First-principles data

formula & symmetry & case & experiment & method & remark & result \\
\hline
tetragonal C$_{2}$GeSi$_{3}$ & I$\bar{4}$m2, #119 & substitutional B on the C site ($\mathrm{B_{C}}$), sublattice concentration 1/10 & - & DFT-PBE & - & density of states within about 0.4 eV of the Fermi energy 0.182 states/eV per atom \\
body-centered cubic tantalum(001) surface & - & d$_{slab}$ = 8.3 Å & - & DFT-PBE & - & density of states within about 0.2 eV of the Fermi energy 0.841 states/eV per atom \\
tetragonal potassium tantalate (KTaO$_{3}$) & P4/mmm, #123 & ε$_{biaxial}$ = -1%, strain plane (001) & - & DFT-PBE & - & lattice parameter a 3.988 Å; c-axis lattice parameter 4.040 Å \\
trigonal As$_{5}$Ga$_{4}$In$_{2}$Sb & P3m1, #156 & neutral In vacancy defect ($\mathrm{Vac_{In}}$) (next to 4 As), 36 atoms/cell & - & DFT-PBEsol & doubtful: the moment doesn't fit the electron count, so bands are partly filled on this k-mesh & total spin moment per cell 0.778 Bohr magnetons; largest atomic spin magnetic moment 0.062 Bohr magnetons \\
trigonal SSe$_{2}$TeZn$_{4}$(11$\bar{2}$0) surface & P3m1, #156 & d$_{slab}$ = 8.2 Å & - & DFT-PBEsol & doubtful: it includes the strain energy of another functional's geometry & surface energy 0.35 J m⁻² \\
In3TeSeS & Cm & - & - & hybrid DFT (HSE06) & - & calculated band-gap energy 0.97 eV \\
orthorhombic SSiTe & I2$_{1}$2$_{1}$2$_{1}$, #24 & - & - & mBJ & - & calculated band-gap energy 1.65 eV \\
Zn3SeTe2 & Imm2 & (100) surface, 6.3 Å film & - & DFT-PBEsol & - & ionization potential 5.35 eV \\
dhcp cobalt(0001) surface & - & d$_{slab}$ = 10.1 Å & Co (Fm-3m): mean surface energy = 2.282 J/m² (high temperature, near melting point) & MACE-MPA-0 (machine-learned potential) & - & surface energy 2.24 J m⁻² \\
trigonal Cu$_{2}$Pt(11$\bar{2}$0) surface & P$\bar{3}$m1, #164 & d$_{slab}$ = 6.7 Å & - & BLYP & - & vacuum work function 4.51 eV \\
monoclinic Ge$_{2}$Ni$_{2}$PdPtSi$_{2}$ & Pm, #6 & - & - & DFT-PBEsol & - & heat of formation -0.52 eV/atom \\
rhombohedral Al$_{2}$O$_{6}$ScY & R3, #146 & - & - & DFT (LDA) & - & B$_{0}$ 198 GPa \\